Calculated properties

Calculations on KPrPdO3 in C2/m (at 300 K) with r2SCAN yield a frequency ω at which the normalized cumulative κL of 100 nm grains reaches 50% of 70 cm^-1 and a frequency ω at which the normalized cumulative κL of 100 nm grains reaches 90% of 287 cm^-1. With r2SCAN, we obtain for double perovskite TaInSr2O6 (at a temperature of 300 K) a frequency ω at which the normalized cumulative κL of 100 nm grains reaches 50% of 75 cm^-1 and a frequency ω at which the normalized cumulative κL of 100 nm grains reaches 90% of 326 cm^-1. Calculations on perovskite holmium orthochromite (at a temperature of 300 K) with r²SCAN+U yield a frequency ω at which the normalized cumulative κL of 100 nm grains reaches 50% of 79 cm^-1 and a frequency ω at which the normalized cumulative κL of 100 nm grains reaches 90% of 300 cm^-1. With r2SCAN, we obtain for Mg2ZnAs2 in P3m1 (at 300 K) a frequency ω at which the normalized cumulative κL of 100 nm grains reaches 50% of 65 cm^-1 and a frequency ω at which the normalized cumulative κL of 100 nm grains reaches 90% of 137 cm^-1.